amorphous SiO2 with 4.1 F per nm², reaction Ru(tmm)(CO)3 → Ru(tmm)(CO)2* + CO (Ru(tmm)(CO)3 = tricarbonyl(trimethylenemethane)ruthenium), 1.45 nm² cell, gas at 10 Pa by transition-state theory on rev-vdW-DF2//r²SCAN+rVV10 (remark: this method missed its lab check on sticking probabilities; a lower path may exist; one patch of a glass that a learned potential made; the slab has a lower form) => log10 of the net rate per site in s⁻¹, ignoring competing reactions (150 °C) -18.1, log10 of the net rate per site in s⁻¹, ignoring competing reactions (250 °C) -14.6, log10 of the net rate per site in s⁻¹, ignoring competing reactions (350 °C) -12.2, log10 of the net rate per site in s⁻¹, ignoring competing reactions (450 °C) -10.4
amorphous Si₃N₄, surface groups: 4.3 NH₂/nm² + 4.3 NH/nm², reaction [C5HF6O2]* + Mo(CO)6 → [C5HF6O2]Mo(CO)5* + CO at a full inhibitor layer of hexafluoroacetylacetone (enol) (bound by Hhfac + NH2* → C5HO2F6* + NH3; 1.7 per nm²), 1.16 nm² slab cell, gas phase at 10 Pa by transition-state theory on rev-vdW-DF2//r²SCAN+rVV10 (remark: not checked against measurements; its edge-sharing tetrahedra may be unusually reactive; one patch of a glass that a learned potential made; the slab has a lower form; with estimated vibrations) => log10 of the net rate per site in s⁻¹, ignoring competing reactions (150 °C) -16.9, log10 of the net rate per site in s⁻¹, ignoring competing reactions (250 °C) -13.8, log10 of the net rate per site in s⁻¹, ignoring competing reactions (350 °C) -11.6